Compound  System  Functional  Remark  Shortest distance from the molecule's Hf to the surface's N [Å]  Shortest distance from the molecule's Cl to the surface's H [Å]  Elongation of the molecule's most stretched Hf-Cl bond on adsorption [%]  Net Bader charge of the adsorbed molecule [e]
amorphous Si₃N₄ with surface densities of 4.3 NH₂ and 4.3 NH per nm²  HfCl4 adsorbed, 1.16 nm² periodic slab model  r²SCAN+rVV10  one patch of a glass that a learned potential made; the slab has a lower form  2.32  2.37  7  -0.20